Relaxed structures from a DFT study of CH3CHC adsorbed on Al-terminated Ni2Al3(10-11)

They can include metastable forms and reference structures, such as a clean host or a free molecule. Learned potentials proposed many of the starting structures, and made any amorphous part.

A slab (Al60C3H4Ni30), relaxed in rev-vdW-DF2 with the first 50 atoms held:
97
Lattice="11.7163 0 0 -5.5533 10.3166 0 0 0 25" pbc="T T F"
Al 5.361 1.13 6
Al 1.908 3.193 6
Al -1.546 5.256 6
Al 6.716 7.32 6
Al 3.262 9.383 6
Al 2.685 0.572 6.107
Al 8.154 1.882 6.054
Al -0.769 2.635 6.107
Al 4.7 3.946 6.054
Al 7.493 4.698 6.107
Al 1.246 6.009 6.054
Al 4.039 6.762 6.107
Al -2.208 8.072 6.054
Al 0.585 8.825 6.107
Al 6.055 10.136 6.054
Ni 9.837 0.777 7.418
Ni 6.383 2.841 7.418
Ni 2.929 4.904 7.418
Ni -0.524 6.967 7.418
Ni -3.978 9.031 7.418
Ni 7.162 0.221 7.528
Ni 3.708 2.284 7.528
Ni 0.254 4.348 7.528
Ni -3.2 6.411 7.528
Ni 5.063 8.474 7.528
Al 2.598 0.427 8.839
Al -0.856 2.49 8.839
Al 7.407 4.553 8.839
Al 3.953 6.617 8.839
Al 0.499 8.68 8.839
Al 5.391 1.179 8.892
Al 8.184 1.932 8.946
Al 1.937 3.243 8.892
Al 4.73 3.995 8.946
Al -1.517 5.306 8.892
Al 1.276 6.059 8.946
Al 6.746 7.369 8.892
Al -2.178 8.122 8.946
Al 3.292 9.433 8.892
Al 6.085 10.185 8.946
Ni 7.074 0.074 10.257
Ni 3.62 2.138 10.257
Ni 0.166 4.201 10.257
Ni -3.287 6.264 10.257
Ni 4.975 8.328 10.257
Ni 0.945 1.582 10.366
Ni 9.207 3.645 10.366
Ni 5.753 5.708 10.366
Ni 2.299 7.771 10.366
Ni -1.155 9.835 10.366
Al 4.658 3.869 11.642
Al 1.19 5.925 11.641
Al -2.254 7.982 11.643
Al 6.007 10.061 11.644
Al 2.605 0.441 11.706
Al 5.405 1.246 11.737
Al 8.093 1.781 11.705
Al -0.837 2.509 11.708
Al 7.415 4.58 11.712
Al 3.963 6.631 11.707
Al 3.344 9.478 11.733
Al 1.963 3.28 11.776
Al -1.494 5.343 11.765
Al 6.768 7.41 11.775
Al 0.542 8.75 11.775
Ni 9.879 0.899 13.248
Ni 0.863 1.391 13.204
Ni 9.11 3.48 13.185
Ni 5.624 5.545 13.205
Ni 2.171 7.577 13.174
Ni -1.261 9.631 13.176
Ni 6.47 2.931 13.252
Ni 3.007 4.97 13.277
Ni -0.486 7.032 13.281
Ni -3.96 9.131 13.281
Al 5.538 1.006 14.372
Al 4.576 3.598 14.404
Al 1.106 5.722 14.423
Al -2.39 7.822 14.428
Al 3.07 9.479 14.362
Al 5.807 9.867 14.413
Al 2.803 0.646 14.453
Al -0.711 2.682 14.469
Al 1.924 3.158 14.483
Al 7.503 4.764 14.476
Al -1.565 5.234 14.476
Al 4.046 6.896 14.457
Al 6.68 7.316 14.48
Al 0.54 8.746 14.641
Al 8.138 1.86 14.736
C 7.06 0.035 15.38
C 7.619 0.914 16.475
H 8.516 0.504 16.971
H 5.832 2.055 17.002
C 6.656 1.502 17.489
H 6.186 0.706 18.097
H 7.165 2.199 18.173

A slab (Al60C3H4Ni30), relaxed in rev-vdW-DF2 with the first 50 atoms held:
97
Lattice="11.7163 0 0 -5.5533 10.3166 0 0 0 25" pbc="T T F"
Al 5.361 1.13 6
Al 1.908 3.193 6
Al -1.546 5.256 6
Al 6.716 7.32 6
Al 3.262 9.383 6
Al 2.685 0.572 6.107
Al 8.154 1.882 6.054
Al -0.769 2.635 6.107
Al 4.7 3.946 6.054
Al 7.493 4.698 6.107
Al 1.246 6.009 6.054
Al 4.039 6.762 6.107
Al -2.208 8.072 6.054
Al 0.585 8.825 6.107
Al 6.055 10.136 6.054
Ni 9.837 0.777 7.418
Ni 6.383 2.841 7.418
Ni 2.929 4.904 7.418
Ni -0.524 6.967 7.418
Ni -3.978 9.031 7.418
Ni 7.162 0.221 7.528
Ni 3.708 2.284 7.528
Ni 0.254 4.348 7.528
Ni -3.2 6.411 7.528
Ni 5.063 8.474 7.528
Al 2.598 0.427 8.839
Al -0.856 2.49 8.839
Al 7.407 4.553 8.839
Al 3.953 6.617 8.839
Al 0.499 8.68 8.839
Al 5.391 1.179 8.892
Al 8.184 1.932 8.946
Al 1.937 3.243 8.892
Al 4.73 3.995 8.946
Al -1.517 5.306 8.892
Al 1.276 6.059 8.946
Al 6.746 7.369 8.892
Al -2.178 8.122 8.946
Al 3.292 9.433 8.892
Al 6.085 10.185 8.946
Ni 7.074 0.074 10.257
Ni 3.62 2.138 10.257
Ni 0.166 4.201 10.257
Ni -3.287 6.264 10.257
Ni 4.975 8.328 10.257
Ni 0.945 1.582 10.366
Ni 9.207 3.645 10.366
Ni 5.753 5.708 10.366
Ni 2.299 7.771 10.366
Ni -1.155 9.835 10.366
Al 8.092 1.795 11.645
Al 4.635 3.86 11.637
Al 1.194 5.925 11.629
Al -2.252 7.977 11.643
Al 6.01 10.038 11.632
Al 2.616 0.443 11.702
Al -0.857 2.487 11.675
Al 7.409 4.574 11.706
Al 3.965 6.633 11.699
Al 0.508 8.697 11.711
Al 5.409 1.22 11.761
Al 1.938 3.268 11.839
Al -1.5 5.332 11.827
Al 6.769 7.403 11.773
Al 3.316 9.469 11.767
Ni 0.84 1.382 13.159
Ni 9.079 3.469 13.178
Ni 2.996 4.988 13.234
Ni 5.65 5.518 13.176
Ni 2.195 7.582 13.211
Ni -1.27 9.673 13.176
Ni 9.886 0.843 13.277
Ni 6.407 2.916 13.259
Ni -0.484 7.06 13.252
Ni -3.916 9.102 13.256
Al -0.713 2.694 14.343
Al 7.991 1.635 14.422
Al 4.519 3.701 14.433
Al 1.093 5.721 14.358
Al -2.319 7.845 14.445
Al 5.896 9.818 14.402
Al 2.692 0.639 14.472
Al 5.328 1.118 14.461
Al 7.511 4.707 14.481
Al 4.109 6.828 14.45
Al 6.772 7.252 14.485
Al 0.594 8.874 14.467
Al 3.227 9.367 14.48
Al 1.882 3.186 14.633
Al -1.586 5.26 14.652
C 0.188 4.183 15.369
C -0.682 4.688 16.462
H 0.288 6.597 16.867
H -1.309 3.94 16.975
C -0.158 5.742 17.412
H 0.638 5.331 18.061
H -0.952 6.146 18.06
